monoclinic RbZnSb (C2/m, No. 12) | r²SCAN+rVV10 | calculated least direct gap 0.73 eV
RbNa2ScF6 (P63) | DFT-HSE06 | calculated least direct gap 8.82 eV
monoclinic Rb$_4$Ra$_2$SnAs$_4$ (Cc, No. 9) | DFT-HSE06 | calculated least direct gap 1.01 eV | calculated band gap with spin-orbit coupling 0.98 eV
Li2SrMgF6 (R3) | DFT-HSE06 | calculated least direct gap 9.50 eV | density 3.38 g/cm³ | energy above competing phases 79 meV/atom
monoclinic Cu$_2$GeTe$_3$ (copper germanium telluride) (Cc, No. 9) | DFT-HSE06 | calculated least direct gap 0.33 eV
BiOF (Pnma) | DFT-HSE06 | calculated least direct gap 4.66 eV [measured: BiOF (P4/nmm): band gap 3.6 eV (approximate value)]
K2CuSb (Cmcm) | DFT-HSE06 | calculated least direct gap 1.97 eV | density 3.30 g/cm³ | energy above competing phases -34 meV/atom
BaCaY2Te5 (Cmcm) | r²SCAN+rVV10 | calculated least direct gap 1.30 eV